Calculated properties

crystal	symmetry	system	functional	result
orthorhombic Zr5FePt2	Pbam	57Fe Mössbauer parameters	r2SCAN	isomer shift (IS) at the Fe site relative to α-Fe -0.74 mm/s; quadrupole splitting ΔEQ of Fe 2.45 mm/s; principal component of the electric field gradient at the iron site 14.1 ×10²¹ V/m²; EFG asymmetry (Fe) 0.52
tetragonal CaFeCoC2	I-4m2	57Fe Mössbauer parameters	r2SCAN	isomer shift (IS) at the Fe site relative to α-Fe -0.07 mm/s; quadrupole splitting ΔEQ of Fe 0.42 mm/s; principal component of the electric field gradient at the iron site 2.53 ×10²¹ V/m²; EFG asymmetry (Fe) 0.00
cubic Ca4Mg4Fe3H22	P-43m	57Fe Mössbauer parameters	r2SCAN	isomer shift (IS) at the Fe site relative to α-Fe -0.01 mm/s; quadrupole splitting ΔEQ of Fe 0.32 mm/s; principal component of the electric field gradient at the iron site 1.90 ×10²¹ V/m²; EFG asymmetry (Fe) 0.00
triclinic C15H18FeLiN	P-1	57Fe Mössbauer parameters	r²SCAN+rVV10	isomer shift (IS) at the Fe site relative to α-Fe 0.39 mm/s; quadrupole splitting ΔEQ of Fe 1.84 mm/s; principal component of the electric field gradient at the iron site 10.9 ×10²¹ V/m²; EFG asymmetry (Fe) 0.25
BaFeCd2H8	P-3m1	57Fe Mössbauer spectrum	r2SCAN	isomer shift (IS) at the Fe site relative to α-Fe 0.06 mm/s; quadrupole splitting ΔEQ of Fe -0.27 mm/s; principal component of the electric field gradient at the iron site -1.62 ×10²¹ V/m²; EFG asymmetry (Fe) 0.00
orthorhombic Fe2ScOsO8	Cmmm	57Fe Mössbauer parameters	r2SCAN	isomer shift (IS) at the Fe site relative to α-Fe 0.45 mm/s; quadrupole splitting ΔEQ of Fe 0.31 mm/s; principal component of the electric field gradient at the iron site 1.85 ×10²¹ V/m²; EFG asymmetry (Fe) 0.06; Fe spin moment (atomic sphere) 3.71 μB